DFT results

a bilayer of α-In2Se3-type In2S3 (fourfold side down) on α-In2Se3-type In2S3 (fourfold side up) sliding from AcBbA BcCaB to AcBbA CaAbC stacking, under a vertical pressure of 8 GPa, sites lettered from the bottom, anions in capitals
functional: r2SCAN+rVV10
remark: not checked against measurements; a layer's own planes slip at some shifts, so it may keep its form only by symmetry
lattice constant (fixed at the monolayer value): 3.868 angstrom
change in the electrostatic potential step (top vacuum minus bottom vacuum): -118.3 mV
reversible 2D polarisation P_⊥ (half the absolute change in perpendicular dipole moment per unit area): 0.524 pC/m

5-layer MoSe2 in AbA BcB CaC BcB CaC stacking, stacking listed bottom to top, anions in uppercase
functional: r2SCAN+rVV10
lattice constant (fixed at the monolayer value): 3.302 angstrom
electrostatic potential difference (vacuum above minus vacuum below): -98.1 mV
P_2D (out of plane, positive upward): -0.869 pC/m

parallel bilayer of CdI2-type ZnCl2 sliding from AbC AbC to AbC BcA stacking, stacking listed bottom to top, anions in uppercase
functional: r2SCAN+rVV10
lattice constant (fixed at the monolayer value): 3.526 angstrom

bilayer of ZrSSe (S-Zr-Se from the bottom) on ZrSSe (Se-Zr-S from the bottom) sliding from AcB CaB to AcB AbC stacking, stacking listed bottom to top, anions in uppercase
functional: LDA
remark: not checked against measurements
lattice constant (fixed at the monolayer value): 3.657 angstrom
change in the electrostatic potential step (top vacuum minus bottom vacuum): 62.5 mV
reversible 2D polarisation P_⊥ (half the absolute change in perpendicular dipole moment per unit area): 0.277 pC/m
barrier to relative in-plane translation of the layers: 10.07 meV per unit cell
lateral sliding barrier divided by the in-plane cell area: 0.870 meV/Å²
maximum lateral force per unit area during interlayer sliding: 208 MPa